Calculated properties

When the reaction Mo(CO)6 → Mo(CO)5* + CO at a full inhibitor layer of CF3COOH (bound by CF3COOH + OH* → C2O2F3* + H2O; 3.4 per nm²), less one molecule per cell, on a-SiO$_2$ (4.1 OH/nm²) (1.45 nm² slab cell, gas phase at 10 Pa) is calculated with transition-state theory on HSE06-D3(BJ)//r2SCAN+rVV10 (remark: not checked against measurements; one patch of a glass that a learned potential made; the slab has a lower form; with estimated vibrations), the log10(r$_{net}$ / s⁻¹) per site at 150 °C, competing reactions neglected is -11.3, the log10(r$_{net}$ / s⁻¹) per site at 250 °C, competing reactions neglected is -9.2 and the log10(r$_{net}$ / s⁻¹) per site at 350 °C, competing reactions neglected is -7.7. When B$_2$H$_6$ → BH$_3$ + BH$_3$ (gas phase) is calculated with r2SCAN-D4//ωB97X-D3(BJ) (remark: not checked against measurements), the dissociation energy at 0 K is 1.84 eV. We ran r2SCAN with HSE06 band edges on silicon at an interstitial site (Si$_{\mathrm{i}}$) in monoclinic GaAl$_7$N$_8$ (Cm) (chemically ordered alloy, growth conditions giving the lowest formation energy, Δμ(Si) = -1.24 eV with respect to elemental Si) (remark: a lower state may be missing; an unsure finite-size correction; not checked against measurements) and found that its energy of formation for net charge +4 with the electron chemical potential at the VBM is -0.99 eV, its energy of formation for net charge +3 with the electron chemical potential at the VBM is 1.72 eV, its energy of formation for net charge +2 with the electron chemical potential at the VBM is 3.48 eV and its ΔH$_f$ (E$_F$ = E$_{VBM}$ + E$_g$/2) is 8.71 eV. We ran PBEsol on lithium- and silicon-codoped wurtzite AlN, with 8.33% and 16.7% of cation sites occupied, respectively (stress-free, Al$_{36}$Si$_8$Li$_4$N$_{48}$ SQS supercell, one configuration, monodomain) (remark: the same calculation in r2SCAN+rVV10 missed its lab check) and found that its 33 component of the piezoelectric strain tensor d is 5.6 pm/V, its 31 component of the piezoelectric strain tensor d is -2.3 pm/V, its 15 component of the piezoelectric strain tensor d is -3.1 pm/V and its d$_{33}$,f of a substrate-clamped film along the c axis is 4.31 pm/V.